Crystal & Case & Theory & Remark & Kinetic energy of the atoms that stay (at the run's end, after 208 fs) [eV] & Gain in potential energy (at the run's end, after 208 fs) [eV] & Energy carried off by the damping that stands for the surrounding solid (at the run's end, after 208 fs) [eV] \\
\hline
reconstructed amorphous SiO2 with F & one impact of a neutral 25 eV Ar atom, normal incidence at 0 K, aimed 0.1 Å off the highest Si, the path missing an F 0.8 Å above the top by 0.89 Å and an Si 0.4 Å below the top by 0.10 Å & r2SCAN molecular dynamics & one trajectory, not a mean; a learned potential made the glass & 6.98 & 11.98 & 3.53 \\